Simulation summary

With HISS, we obtain for V_O + Cl near the interface of a-SiO₂ on a-InGaZnO₄ (5.6 Å into the a-SiO₂ from interface 1) (remark: one site in one model; a lower state of another sort isn't counted; not checked against measurements) a binding energy E_b referenced to an isolated Cl atom, positive for a bound state, for the Fermi level at the valence band maximum of amorphous InGaZnO₄ of 0.81 eV, an E_bind of Cl (isolated-atom reference, positive = stable against loss of the atom), E_F at mid-gap of amorphous InGaZnO₄ of 2.59 eV and a binding energy of Cl relative to a free Cl atom (positive if bound), Fermi level at the CBM of amorphous InGaZnO₄ of 4.36 eV.

With DFT-r2SCAN, we obtain for a V_O–Cl complex near the Si(001)/Al₂O₃ interface (0.2 Å from the upper (001) face of Si, interface 1, into amorphous Al₂O₃) (remark: one site in one model; not checked against measurements) a chlorine binding energy (positive when bound, relative to the free atom) for a charge-conserving reaction at q = 0 of 1.21 eV, an E_b vs. free Cl atom (E_F = E_V of Si, positive if bound) of 2.16 eV, a binding energy relative to an isolated Cl atom with the Fermi level at Si midgap (positive = bound) of 1.78 eV and a BE relative to gas-phase atomic Cl (E_C − E_F = 0 in Si, positive = favorable binding) of 1.40 eV.

With DFT-r2SCAN, we obtain for an ordinary As-As bond with an additional chlorine atom close to the interface between an Al₂O₃ overlayer and As-terminated In₀.₅Ga₀.₅As(001) (at a depth of 1.2 Å in In₀.₅Ga₀.₅As, measured from interface 1 between its upper As-terminated (001) face and Al₂O₃) (remark: one site in one model; includes a wider rearrangement of the stack; not checked against measurements) a chlorine binding energy (positive when bound, relative to the free atom) for a charge-conserving reaction at q = +1 of 2.59 eV.

With DFT-r2SCAN, we obtain for an interfacial As dangling bond backed by three Ga, with Cl added, in HfO₂/GaAs(110) (in GaAs, 1.1 Å from interface 2 (lower (110) face of GaAs, against HfO₂)) (remark: one site in one model; the site was built around H, so may be tight; a lower structure may be missing; the passivant also bonds to other atoms; a nearby site is lower; a lower state of another sort isn't counted; not checked against measurements) a chlorine binding energy (positive when bound, relative to the free atom) for a charge-conserving reaction at q = 0 of 2.51 eV.